Simulation summary

- HfCp2Cl2 adsorbed on amorphous SiO2 with 4.1 OH per nm², adsorbed as the whole molecule, 0.69 per square nanometre: HSE06-D3//r2SCAN+rVV10 (remark: the same calculation in r2SCAN+rVV10 missed its lab check; one small patch, and a learned potential made the glass; the surface is metastable, as it has a lower form) binding energy to the surface (negative if bound) -1.44 eV
- CH3/Ir(111) (methylcyclopentadienyl precoverage 1.9 nm⁻²), surface cell area 1.61 nm²: rev-vdW-DF2 (remark: this method missed its lab check on clean surfaces) ΔE_ads (negative for stable adsorption) -2.21 eV
- CH3C(CH2)CH3 on Si-terminated TaSi2(10-12): rev-vdW-DF2 (remark: this method missed its lab check) ΔE_ads (negative for stable adsorption) -0.93 eV, formation energy referenced to gas-phase CH4 and H2 2.36 eV
- ZrCl4 on clean InP(110), adsorbed as the whole molecule, 0.68 per square nanometre: RPBE-D3//r2SCAN+rVV10 (remark: the same calculation in r2SCAN+rVV10 missed its lab check) binding energy to the surface (negative if bound) -1.20 eV
- HF on 4H-polytype SiC(0001) whose top Si atoms each carry one H, adsorbed as the whole molecule, 1.02 per square nanometre: rev-vdW-DF2//r2SCAN+rVV10 (remark: not checked against measurements) binding energy to the surface (negative if bound) -0.10 eV
- NiCp2 adsorbed on a free monolayer of MoS2, coverage 0.72 per nm², intact: r2SCAN+rVV10 (remark: not checked against measurements) binding energy to the surface (negative if bound) -0.56 eV
- PH3 on an a-InGaZnO4 surface with an OH density of 6.9 nm⁻², adsorbed as the whole molecule, 0.86 per square nanometre: HSE06-D3//r2SCAN+rVV10 (remark: not checked against measurements; one small patch, and a learned potential made the glass; the surface is metastable, as it has a lower form) binding energy to the surface (negative if bound) -0.52 eV
- N(ads) on bare p(2×2) Ge(100) with buckled Ge–Ge dimers, 0.78 adsorbates per nm²: RPBE-D3//r2SCAN+rVV10 (remark: the same calculation in r2SCAN+rVV10 missed its lab check; the gap nearly closes, so it's sensitive to the cell and method; a bond of the surface opens) binding energy to the surface (negative if bound) -3.78 eV, adsorption energy relative to ½ N2 1.27 eV
- WO2Cl2 on unpassivated, bare Cu(111), adsorbed as the whole molecule, 1.14 per square nanometre: vdW-DF2 (remark: the same calculation in r2SCAN+rVV10 missed its lab check; at best metastable, as a reacted form is lower in r2SCAN+rVV10) binding energy to the surface (negative if bound) -0.45 eV
- TaCl5 on 1 ML H-capped Si(111) (one H atop each top Si), adsorbed as the whole molecule, 0.87 per square nanometre: rev-vdW-DF2//r2SCAN+rVV10 (remark: not checked against measurements) binding energy to the surface (negative if bound) -0.40 eV
- atomic H adsorbed on bare amorphous HfO2, 0.84 adsorbates per nm²: HSE06-D3//r2SCAN+rVV10 (remark: not checked against measurements; one small patch, and a learned potential made the glass) binding energy to the surface (negative if bound) -1.89 eV, adsorption energy relative to ½ H2 0.37 eV
- H2S on fluorinated β-Ga2O3(010) (2.9 terminal F and 8.7 bridging F per nm²), adsorbed as the whole molecule, 0.73 per square nanometre: RPA@PBEsol//r2SCAN+rVV10 (remark: not checked against measurements; the surface is metastable, as it has a lower form) binding energy to the surface (negative if bound) -1.02 eV
- 1,4-di-tert-butyl-1,4-diazabutadiene adsorbed on hydroxylated α-Al2O3(0001), with 15.3 bridging OH per nm², adsorbed as the whole molecule, 0.73 per square nanometre: RPBE-D3//r2SCAN+rVV10 (remark: not checked against measurements) binding energy to the surface (negative if bound) -0.96 eV
- cyclo[C(CHCH3)CHCHCHCH] adsorbate on CsCl-type RuSi(110), Ru/Si-terminated: optB88-vdW//rev-vdW-DF2 (remark: the same calculation in rev-vdW-DF2 missed its lab check) ΔE_ads (negative for stable adsorption) -1.61 eV, formation energy referenced to gas-phase CH4 and H2 6.61 eV
- Si2Cl6 adsorbed on the Co/Si termination of CoSi(100): r2SCAN+rVV10//rev-vdW-DF2 (remark: the same calculation in rev-vdW-DF2 missed its lab check; some starts fell apart, so it may be short-lived; the slab's lower magnetic state isn't used) ΔE_ads (negative for stable adsorption) -1.86 eV, formation energy (gas-phase references: HCl, SiH4, H2) -6.78 eV
- SiI2 adsorbed on the (010) surface of NiSi with mixed Ni/Si termination (lattice parameters b < a < c): rev-vdW-DF2 (remark: this method missed its lab check) ΔE_ads (negative for stable adsorption) -3.12 eV, formation energy (gas-phase references: HI, SiH4, H2) -3.21 eV